Calculated properties

PBEsol on r2SCAN geometries gives Zn-site Cu at the (111) ISF in ZnTe (space group F-43m) (charge -1) (remark: not checked against measurements) a dopant segregation energy at the site closest to the fault plane, taken from the side of the polar fault with the lower dopant energy, negative values meaning segregation is favored of 0.032 eV and a minimum segregation energy over sites near the planar fault, for the side of the polar fault on which the defect has the lower energy, negative if bound to the fault of 0.013 eV.

RPBE on r2SCAN+rVV10 geometries gives one Fe atom on free-standing monolayer 1T-HfSe2 with one Se vacancy in the upper face (remark: not checked against measurements; assumes that the spin changes freely) a through-sheet diffusion barrier from above, starting at the landing site of 0.83 eV and a crossing barrier from the lower face to the upper face, with the landed adatom as initial state of 1.31 eV.

DD-PBE0 on HSE06 geometries gives a Fe interstitial in beta-Si3N4 (space group P6_3/m) (charge +2, spin 2, about Ci symmetry, nucleus: Si with 4 N at 1.72 to 1.78 Å, 3.47 Å from the atom with the most spin, mean of 2 alike, the 3rd highest in isotropic coupling's size of 3 such) (remark: the isotropic part lacks core polarization) a ²⁹Si Fermi contact term of -0.12 MHz and an anisotropic HF interaction constant b for ²⁹Si (defined by A∥ = a + 2b) of -0.35 MHz.

r2SCAN + defect scattering theory gives Sn at a substitutional site in Rh (space group Fm-3m) a residual resistivity per atomic percent in the dilute limit of 3.29 μΩ cm per at.%.